{"formula": "ordered Mg0.5Cd0.5S0.5Te0.5", "sg": "R3m", "xc": "DFT-r2SCAN", "formation energy [eV per atom]": -1.0}
{"formula": "PbSiO4", "sg": "P2221", "xc": "MACE-MPA-0 (machine-learned potential)", "formation energy [eV per atom]": -1.8}